Computed values

We ran DD-PBE0 on HSE06 geometries on Ti on Hf's site next to interstitial H in HfO2 (space group Pca21) (charge 0, spin 1/2, about C1 symmetry, nucleus: Hf with 7 O at 2.04 to 2.23 Å, 3.32 Å from the atom with the most spin) (remark: hardly checked against measurements for such a metal; the electron may be partly the host's own; the isotropic part lacks core polarization) and found that its ¹⁷⁷Hf isotropic hyperfine parameter a_iso is 7.07 MHz and its ¹⁷⁷Hf dipolar HFC A_dip (A∥ = A_iso + 2A_dip) is -0.16 MHz.